{"formula": "In2TeSe", "case": "free-standing 2D crystal", "xc": "DFT-LDA", "formation enthalpy [eV/atom]": -0.36}
{"formula": "trigonal CdZnSSe", "sg": "No. 156", "xc": "DFT-LDA", "remark": "without LO-TO splitting", "highest optical phonon frequency at Γ [cm^-1]": 337}
{"formula": "monoclinic HfZrO4", "sg": "No. 12", "case": "-1% isotropic strain within the (010) plane", "xc": "GGA-PBE", "atomic volume [Å³/atom]": 10.9}
{"formula": "rhombohedral BiRuO3", "sg": "No. 161", "xc": "GGA-PBE", "formation enthalpy [eV/atom]": -0.90}
{"formula": "rhombohedral InGaAsSb", "sg": "No. 160", "case": "-2% isotropic strain within the (0001) plane", "xc": "DFT-LDA", "lattice strain Δd/d0 of the (0001) planes [%]": 1.305}
{"formula": "rhombohedral HfZrN2", "sg": "No. 166", "case": "-0.75% isotropic strain within the (0001) plane", "xc": "PW91", "density of states within about 0.2 eV of the Fermi energy [states/eV per atom]": 0.312, "average Fermi velocity [10⁵ m/s]": 8.409, "strain energy [meV atom⁻¹]": 1.981, "avg. in-plane stress (+ = tension) [GPa]": -3.607}
{"formula": "hexagonal SiSe2", "sg": "No. 180", "xc": "HSE06@PBE", "theoretical lowest direct band-gap energy E_dir [eV]": 1.774}
{"formula": "HgZnS2", "sg": "P3m1", "case": "+1.6% biaxial strain in the (0001) plane", "xc": "DFT-LDA", "lattice strain Δd/d0 of the (0001) planes [%]": -1.289}
{"formula": "SrMgS2", "sg": "P4/mmm", "xc": "GGA-PBEsol", "remark": "without LO-TO splitting", "highest optical phonon frequency at Γ [cm^-1]": 305}
{"formula": "tetragonal VMoC2", "sg": "No. 123", "xc": "GGA-PBEsol", "density of states within about 0.2 eV of the Fermi energy [states/eV per atom]": 0.539, "average Fermi velocity [10⁵ m/s]": 5.620, "G_VRH [GPa]": 208.9, "Hill-averaged Young's modulus [GPa]": 521.6, "C11 [GPa]": 614.2, "C12 [GPa]": 263.5}
{"formula": "tetragonal CrN", "sg": "No. 139", "case": "uniaxially strained by -1% along [001]", "xc": "GGA-PBEsol", "lattice parameter a [Å]": 2.888, "unit-cell parameter c [Å]": 4.019, "D_calc [g cm⁻³]": 6.540, "average nearest-neighbor distance [Å]": 2.009, "shortest Cr–neighbor distance in the first coordination shell [Å]": 2.009, "maximum first-shell Cr–neighbour separation r_max [Å]": 2.042, "experiment": "unstrained CrN (B1, Fm-3m): density 6.1 g/cm³ (X-ray density)"}
{"formula": "cubic BaTi2SnO6", "sg": "No. 225", "xc": "MACE-MPA-0 (machine-learned potential)", "formation enthalpy [eV/atom]": -2.79}